SrLa5Au6 (Cmmm) was studied in r²SCAN, where its imaginary part of the interband dielectric function at 3 eV equals 3.7 and its imaginary part of the interband dielectric function at 5 eV equals 8.4. Within r²SCAN, Sr7Ge3N2 (Cmmm) is found to have an imaginary part of the interband dielectric function at 3 eV of 11 and an imaginary part of the interband dielectric function at 5 eV of 5.3. Sc5O6 (C2/m) was studied in r²SCAN, where its imaginary part of the interband dielectric function at 3 eV equals 0.56 and its imaginary part of the interband dielectric function at 5 eV equals 0.05. Ca3Zn2Al7 (R-3m) was studied in r²SCAN, where its imaginary part of the interband dielectric function at 0.5 eV equals 56, its imaginary part of the interband dielectric function at 0.75 eV equals 60, its imaginary part of the interband dielectric function at 1 eV equals 44, its imaginary part of the interband dielectric function at 1.25 eV equals 41, its imaginary part of the interband dielectric function at 1.5 eV equals 35 and its imaginary part of the interband dielectric function at 2 eV equals 25. Y2RhGe2 (P4/mbm) was studied in r²SCAN, where its imaginary part of the interband dielectric function at 3 eV equals 12 and its imaginary part of the interband dielectric function at 5 eV equals 9.0. ScPd12Sn3 (P4/mmm) was studied in r²SCAN, where its imaginary part of the interband dielectric function at 3 eV equals 13 and its imaginary part of the interband dielectric function at 5 eV equals 6.7. La8RhIr3Au4 (R-3m) was studied in r²SCAN, where its imaginary part of the interband dielectric function at 3 eV equals 13 and its imaginary part of the interband dielectric function at 5 eV equals 7.0. Within r²SCAN, Nb4CoGa (P4/mcc) is found to have an imaginary part of the interband dielectric function at 3 eV of 18 and an imaginary part of the interband dielectric function at 5 eV of 11. Sr2CoAuN (P4/mmm) was studied in r²SCAN, where its imaginary part of the interband dielectric function at 3 eV equals 7.7 and its imaginary part of the interband dielectric function at 5 eV equals 4.9. Mg6ZnIn (P-6m2) was studied in r²SCAN, where its imaginary part of the interband dielectric function at 0.5 eV equals 138, its imaginary part of the interband dielectric function at 0.75 eV equals 104, its imaginary part of the interband dielectric function at 1 eV equals 73, its imaginary part of the interband dielectric function at 1.25 eV equals 56, its imaginary part of the interband dielectric function at 1.5 eV equals 32 and its imaginary part of the interband dielectric function at 2 eV equals 19. TbPdGe2 (Immm) was studied in r²SCAN, where its imaginary part of the interband dielectric function at 0.5 eV equals 47, its imaginary part of the interband dielectric function at 0.75 eV equals 31, its imaginary part of the interband dielectric function at 1 eV equals 21, its imaginary part of the interband dielectric function at 1.25 eV equals 25, its imaginary part of the interband dielectric function at 1.5 eV equals 24 and its imaginary part of the interband dielectric function at 2 eV equals 20. Hf4InN (P2/m) was studied in r²SCAN, where its imaginary part of the interband dielectric function at 3 eV equals 13 and its imaginary part of the interband dielectric function at 5 eV equals 8.0. ScRuPdAl (Pmmm) was studied in r²SCAN, where its imaginary part of the interband dielectric function at 3 eV equals 13 and its imaginary part of the interband dielectric function at 5 eV equals 10. HfCu2Ag (Fm-3m) was studied in r²SCAN, where its imaginary part of the interband dielectric function at 0.5 eV equals 95, its imaginary part of the interband dielectric function at 0.75 eV equals 38, its imaginary part of the interband dielectric function at 1 eV equals 25, its imaginary part of the interband dielectric function at 1.25 eV equals 18, its imaginary part of the interband dielectric function at 1.5 eV equals 14 and its imaginary part of the interband dielectric function at 2 eV equals 7.7. MgPt6Cu (Fm-3m) was studied in r²SCAN, where its imaginary part of the interband dielectric function at 3 eV equals 10 and its imaginary part of the interband dielectric function at 5 eV equals 4.4. LaY4Sb5 (Immm) was studied in r²SCAN+rVV10, where its imaginary part of the interband dielectric function at 3 eV equals 11 and its imaginary part of the interband dielectric function at 5 eV equals 10.